Ag4Te2SeS5 [Amm2, orthorhombic] by r2SCAN+rVV10 => wavelength of the reflectance dip 580 nm, reflectance R(λ_dip) 31 %
CoP2 [Pnnm, orthorhombic] by r²SCAN => optical dielectric constant (real part, 633 nm) 19, imaginary dielectric function ε2(633 nm) 9.8
Ba2MgIn6 [P-3m1, trigonal] by r²SCAN => C_abs/V of a small sphere in water (400–700 nm) 15 μm²/μm³, C_abs/V of a small sphere in water (700–1350 nm) 4.3 μm²/μm³
AuAlCr4S8 [F-43m] by r²SCAN => magnetic moment 0.00 Bohr magnetons per atom
MgPd3P2 [C2/m] by r²SCAN => volume 15.7 Å^3/atom
KCaNpBr6 [P-31c] by r2SCAN+rVV10 => magnitude of the Np spin magnetic moment with spin-orbit coupling 3.63 Bohr magnetons
NdSmO2Se [P3m1, trigonal] by r²SCAN => electron DOS mass mde 0.99 m_0, conduction band effective density of states Nc at 300 K 2.5e+19 cm⁻³, energy difference between the first and second conduction bands 2.04 eV, effective mass of holes 0.86 m_0, hole DOS mass mdh 2.0 m_0, effective DOS Nv (T = 300 K) 6.9e+19 cm⁻³
YFeAl11 [C2/m, monoclinic] by r²SCAN => ΔEf -0.17 eV per atom
Cs2KAg3As2 [R-3m, rhombohedral] by r2SCAN+rVV10 => nearest-neighbour Ag–As distance 2.54 Å, nearest-neighbour Cs–As distance 3.51 Å, nearest-neighbour Cs–K distance 4.00 Å
Mg2Ir2Zn [Immm, orthorhombic] by r²SCAN => NN Ir–Ir separation 2.47 Å, nearest-neighbour Ir–Zn distance 2.50 Å, nearest-neighbour Mg–Ir distance 2.75 Å
Y2ZrPd3Al3 [Amm2, orthorhombic] by r²SCAN => imaginary part of the dielectric constant due to interband transitions at 0.5 eV 35, imaginary part of the dielectric constant due to interband transitions at 0.75 eV 23, imaginary part of the dielectric constant due to interband transitions at 1 eV 26, imaginary part of the dielectric constant due to interband transitions at 1.25 eV 28, imaginary part of the dielectric constant due to interband transitions at 1.5 eV 23, imaginary part of the dielectric constant due to interband transitions at 2 eV 21
RaB2H6 [R3m, rhombohedral] by HSE06 => calculated minimum direct energy gap 5.00 eV, calculated band gap with SOC 4.77 eV, calculated spin-orbit-corrected direct band-gap energy 5.00 eV